DFT (PBE) gives an ultrathin sheet of BiSBr (-0.75% biaxial strain in its plane) an E_strain of 0.797 meV/atom and a mean in-plane stress (σ_xx + σ_yy)/2 (negative in compression) of -0.443 N/m.
SevenNet-0 (machine-learned potential) gives PbSiF6 (#148) (+0.5% biaxial strain in the (10-10) plane) an E_strain of 0.085 meV/atom and a mean biaxial stress (tension positive) of 0.167 GPa.